crystal	functional	remark	standard deviation over samples of the long-range migration barrier from the deepest site, charge +1 [eV]
H interstitial in amorphous In-W-O (In:W = 5:1)	HISS	a learned potential made the glass; the activation energy is too high, to judge by measurements on In-Ga-Zn oxides	0.23